Calculated properties

HISS run on hexagonal Hf₃Ru₃Ge₂Si (space group P6̄2m, #189) finished: calculated band gap = 0.00 eV
r2SCAN+rVV10 run on Y3RhAlIn2Ge2 (space group Ama2) finished: calculated band gap = 0.00 eV
B3PW91 run on rhombohedral BaLaAsSe (space group R3m, #160) finished: calculated band gap = 1.74 eV
HSE06 run on monoclinic CsThS₂F (space group P2₁/m, #11), (100) face, 7.9-Å-thick slab finished: calculated band gap = 4.03 eV
HSE12 run on hexagonal ordered SrZnGe₀.₅Sn₀.₅ (space group P6̄m2, #187), (112̄0) face, 8.9-Å-thick slab finished: calculated band gap = 0.80 eV
HSE03+SOC run on Nb2Co3Sn, (10-10) film, about 9 Å thick (on the ordered crystal's own axes) finished: calculated band gap = 0.00 eV
LDA run on Ga2SnTe (space group I-42d) finished: calculated band gap = 0.00 eV
PBEsol+DMFT run on tetragonal YNiSiN (space group P4/nmm, #129), (100) face, 3.6-Å-thick slab finished: calculated band gap = 0.00 eV